harmonic transition-state theory on optB88-vdW//rev-vdW-DF2 gives the reaction RhCp(CO)2* → RhCp(CO)* + CO* on Rh(111) precovered with 1.3 (Cp) per nm² (1.57 nm² of surface per periodic cell) (remark: the same calculation in rev-vdW-DF2 missed its lab check on clean surfaces' barriers; it may split as it lands; may be too fast, as any rise to the separated fragments isn't counted) a log10 of the forward rate constant in s⁻¹ (200 °C) of 11.7, a log10 of the forward rate constant in s⁻¹ (300 °C) of 11.9 and a log10 of the forward rate constant in s⁻¹ (400 °C) of 12.1.

harmonic transition-state theory on r2SCAN+rVV10//rev-vdW-DF2 predicts that the elementary step MoBr2* + * → MoBr* + Br* on tetragonal MoSi2(112) with Si termination (remark: the same calculation in rev-vdW-DF2 missed its lab check on barriers) has a log10 of the forward rate constant in s⁻¹ (200 °C) of 5.8, a log10 of the forward rate constant in s⁻¹ (300 °C) of 7.0, a log10 of the forward rate constant in s⁻¹ (400 °C) of 7.8 and a log10 of the backward rate constant in s⁻¹ (300 °C, per site at unit coverages) of 6.9.

harmonic transition-state theory on RPBE//rev-vdW-DF2 gives NH2NH* dissociation into NH2* and NH* on the Hf/N-terminated HfN(100) surface (remark: the program warned about an electronic state) a log10 of the forward rate constant in s⁻¹ (200 °C) of 7.4, a log10 of the forward rate constant in s⁻¹ (300 °C) of 8.5, a log10 of the forward rate constant in s⁻¹ (400 °C) of 9.3 and a log10 of the backward rate constant in s⁻¹ (300 °C, per site at unit coverages) of -5.9.

harmonic transition-state theory on r2SCAN+rVV10//rev-vdW-DF2 gives the dissociation of CH3C* into CH3* and C* on Mo/N-terminated β-Mo2N(001) (remark: the same calculation in rev-vdW-DF2 missed its lab check on barriers) a log10 of the forward rate constant in s⁻¹ (200 °C) of 5.6, a log10 of the forward rate constant in s⁻¹ (300 °C) of 7.1, a log10 of the forward rate constant in s⁻¹ (400 °C) of 8.1 and a log10 of the backward rate constant in s⁻¹ (300 °C, per site at unit coverages) of 4.3.

harmonic transition-state theory on r2SCAN+rVV10//rev-vdW-DF2 gives the reaction Co(Me-amd)* → Co(CH3NC(CH3)NCH2)* + H* on Co/Si-terminated CoSi2(110) (Me-amd: N,N'-dimethylacetamidinate) (remark: the same calculation in rev-vdW-DF2 missed its lab check on barriers) a log10 of the forward rate constant in s⁻¹ (200 °C) of 6.0, a log10 of the forward rate constant in s⁻¹ (300 °C) of 7.2, a log10 of the forward rate constant in s⁻¹ (400 °C) of 8.0 and a log10 of the backward rate constant in s⁻¹ (300 °C, per site at unit coverages) of 6.2.

harmonic transition-state theory on r2SCAN+rVV10//rev-vdW-DF2 gives CH3CH2CH3* → CH3CH2CH2* + H* on the Al-terminated θ-CuAl2(001) surface (remark: the same calculation in rev-vdW-DF2 missed its lab check on barriers) a log10 of the forward rate constant in s⁻¹ (200 °C) of -1.1, a log10 of the forward rate constant in s⁻¹ (300 °C) of 1.2, a log10 of the forward rate constant in s⁻¹ (400 °C) of 2.8, a log10 of the backward rate constant in s⁻¹ (300 °C, per site at unit coverages) of 4.1 and a log10 of the reaction probability per collision from the gas (300 °C) of -11.7.

harmonic transition-state theory on rev-vdW-DF2 gives the reaction Mo(CH2CHCH2)Cp(CO)2* → Mo(CH2CHCH)Cp(CO)2* + H* on Mo(110) precovered with 11.4 H per nm² (1.75 nm² of surface per periodic cell) (remark: this method missed its lab check on clean surfaces' barriers; an adsorbed state may be short-lived; may be too fast, as any rise to the separated fragments isn't counted) a log10 of the forward rate constant in s⁻¹ (200 °C) of 9.6, a log10 of the forward rate constant in s⁻¹ (300 °C) of 10.2 and a log10 of the forward rate constant in s⁻¹ (400 °C) of 10.7.

harmonic transition-state theory on RPBE//rev-vdW-DF2 predicts that cyclo[CH2CH2CH2CH2CH2CH]* + * → cyclo[CH2CH2CH2CH2CHCH]* + H* over Ru(0001) has a log10 of the forward rate constant in s⁻¹ (200 °C) of 9.7, a log10 of the forward rate constant in s⁻¹ (300 °C) of 10.3, a log10 of the forward rate constant in s⁻¹ (400 °C) of 10.8 and a log10 of the backward rate constant in s⁻¹ (300 °C, per site at unit coverages) of 7.0.

harmonic transition-state theory on rev-vdW-DF2 predicts that CH3NCH(O)O(a) → CH3N(a) + HCOO(a) on the copper (111) surface (remark: this method missed its lab check on barriers) has a log10 of the forward rate constant in s⁻¹ (200 °C) of 9.3, a log10 of the forward rate constant in s⁻¹ (300 °C) of 10.0, a log10 of the forward rate constant in s⁻¹ (400 °C) of 10.5 and a log10 of the backward rate constant in s⁻¹ (300 °C, per site at unit coverages) of -1.1.

harmonic transition-state theory on rev-vdW-DF2 gives Ta(HF)NF* → TaNF* + HF* on the N-terminated ε-TaN(10-11) surface (remark: this method missed its lab check on barriers; freeing the products takes more than this barrier; a reactant or product has no intact minimum) a log10 of the forward rate constant in s⁻¹ (200 °C) of 8.8, a log10 of the forward rate constant in s⁻¹ (300 °C) of 9.6 and a log10 of the forward rate constant in s⁻¹ (400 °C) of 10.1.

harmonic transition-state theory on r2SCAN+rVV10//rev-vdW-DF2 predicts that SiCl3OC(CH3)(CHC(CH3)(O))* → acac* + SiCl3* on the Si-terminated NiSi2(111) surface (acac: acetylacetonate) (remark: the same calculation in rev-vdW-DF2 missed its lab check on barriers; a lower, chelated state may have been missed; only an estimate, as no saddle converged) has a log10 of the forward rate constant in s⁻¹ (200 °C) of -1.4, a log10 of the forward rate constant in s⁻¹ (300 °C) of 1.1 and a log10 of the forward rate constant in s⁻¹ (400 °C) of 2.9.

harmonic transition-state theory on r2SCAN+rVV10//rev-vdW-DF2 predicts that the reaction Ti(CH3CH(CH2)CH3)Cl3* → Ti(CH3C(CH2)CH3)Cl3* + H* on Al-terminated γ-TiAl(110) (remark: the same calculation in rev-vdW-DF2 missed its lab check on barriers; the slab's lower magnetic state isn't used; further bonds break past the saddle) has a log10 of the forward rate constant in s⁻¹ (200 °C) of 6.3, a log10 of the forward rate constant in s⁻¹ (300 °C) of 7.5, a log10 of the forward rate constant in s⁻¹ (400 °C) of 8.3 and a log10 of the backward rate constant in s⁻¹ (300 °C, per site at unit coverages) of 8.5.

harmonic transition-state theory on RPBE//rev-vdW-DF2 gives SiCl2CH3(a) → CH3(a) + SiCl2(a) on the iridium (111) surface a log10 of the forward rate constant in s⁻¹ (200 °C) of 4.1, a log10 of the forward rate constant in s⁻¹ (300 °C) of 5.5, a log10 of the forward rate constant in s⁻¹ (400 °C) of 6.5 and a log10 of the backward rate constant in s⁻¹ (300 °C, per site at unit coverages) of 3.9.

harmonic transition-state theory on RPBE//rev-vdW-DF2 gives the reaction Ni(CH3N(CH3)CH2C(CH3)O)* → Ni* + CH3N(CH3)CH2C(CH3)O* on Ni-terminated δ-Ni2Si(100) (axes b < a < c) (remark: no saddle, as the path falls straight to the products) a log10 of the forward rate constant in s⁻¹ (200 °C) of 9.7, a log10 of the forward rate constant in s⁻¹ (300 °C) of 10.2, a log10 of the forward rate constant in s⁻¹ (400 °C) of 10.5 and a log10 of the backward rate constant in s⁻¹ (300 °C, per site at unit coverages) of 10.6.

harmonic transition-state theory on optB88-vdW//rev-vdW-DF2 predicts that the fragmentation of the adsorbed aluminum amidinate Al(Me-amd)(CH3) into Al(Me-amd)* + CH3* on RhAl(110) terminated by a layer of aluminum and rhodium atoms (Me-amd: N,N'-dimethylacetamidinate) (remark: the same calculation in rev-vdW-DF2 missed its lab check on barriers) has a log10 of the forward rate constant in s⁻¹ (200 °C) of 5.1, a log10 of the forward rate constant in s⁻¹ (300 °C) of 6.6, a log10 of the forward rate constant in s⁻¹ (400 °C) of 7.6 and a log10 of the backward rate constant in s⁻¹ (300 °C, per site at unit coverages) of 7.6.

harmonic transition-state theory on r2SCAN+rVV10//rev-vdW-DF2 predicts that the dissociation of SiI3N(C(CH3)(NCH3))(CH3)* into Me-amd* and SiI3* on the Si-terminated IrSi(011) surface (axes b < a < c) (Me-amd: N,N'-dimethylacetamidinate) (remark: the same calculation in rev-vdW-DF2 missed its lab check on barriers; a lower, chelated state may have been missed; the path may rise further; a lower path, on which other bonds change too, may exist; only an estimate, as no saddle converged; further bonds break past the saddle) has a log10 of the forward rate constant in s⁻¹ (200 °C) of 6.9, a log10 of the forward rate constant in s⁻¹ (300 °C) of 7.9 and a log10 of the forward rate constant in s⁻¹ (400 °C) of 8.6.

harmonic transition-state theory on optB88-vdW//rev-vdW-DF2 predicts that Ir(PF3)3* dissociation into Ir(PF3)2* and PF3* on the Al/Ir-terminated IrAl(110) surface (remark: the same calculation in rev-vdW-DF2 missed its lab check on barriers; a lower path, on which other bonds change too, may exist) has a log10 of the forward rate constant in s⁻¹ (200 °C) of 7.3, a log10 of the forward rate constant in s⁻¹ (300 °C) of 8.4, a log10 of the forward rate constant in s⁻¹ (400 °C) of 9.3 and a log10 of the backward rate constant in s⁻¹ (300 °C, per site at unit coverages) of 0.2.

harmonic transition-state theory on rev-vdW-DF2 gives the reaction Al(C2H5)3* → Al(C2H5)2* + C2H5* on Al-terminated RuAl(100) precovered with 1.9 tmm per nm² (1.07 nm² cell, tmm: trimethylenemethane) (remark: this method missed its lab check on clean surfaces' barriers; the barrier may be too high, as the path starts above the reactants' lowest state; may be too fast, as any rise to the separated fragments isn't counted) a log10 of the forward rate constant in s⁻¹ (200 °C) of 1.1, a log10 of the forward rate constant in s⁻¹ (300 °C) of 3.2, a log10 of the forward rate constant in s⁻¹ (400 °C) of 4.7 and a log10 of the reaction probability per collision from the gas (300 °C, if the layer doesn't block it) of -3.3.

harmonic transition-state theory on RPBE//rev-vdW-DF2 gives the reaction NH* + O* → OH* + N* on Sc/Si-terminated ScSi(010) (axes c < a < b) (remark: the program warned about an electronic state; a lower minimum lies just before the saddle) a log10 of the forward rate constant in s⁻¹ (200 °C, per site at unit coverages) of 11.0, a log10 of the forward rate constant in s⁻¹ (300 °C, per site at unit coverages) of 11.3 and a log10 of the forward rate constant in s⁻¹ (400 °C, per site at unit coverages) of 11.5.

harmonic transition-state theory on r2SCAN+rVV10//rev-vdW-DF2 gives the formation of CH3C(CH3)O* and an adsorbed hydrogen atom from CH3CH(CH3)O* on silicon-terminated C49-type TiSi2(021) (Miller indices for a < c < b) (remark: the same calculation in rev-vdW-DF2 missed its lab check on barriers) a log10 of the forward rate constant in s⁻¹ (200 °C) of -3.6, a log10 of the forward rate constant in s⁻¹ (300 °C) of -0.6 and a log10 of the forward rate constant in s⁻¹ (400 °C) of 1.5.

harmonic transition-state theory on rev-vdW-DF2 gives the reaction HCl* → Cl* + H* on Ni/Si-terminated NiSi(111) precovered with 3.5 Cl per nm² (1.16 nm² of surface per periodic cell) (remark: this method missed its lab check on clean surfaces' barriers) a log10 of the forward rate constant in s⁻¹ (200 °C) of 9.2, a log10 of the forward rate constant in s⁻¹ (300 °C) of 9.7, a log10 of the forward rate constant in s⁻¹ (400 °C) of 10.0 and a log10 of the reaction probability per collision from the gas (300 °C, if the layer doesn't block it) of -2.5.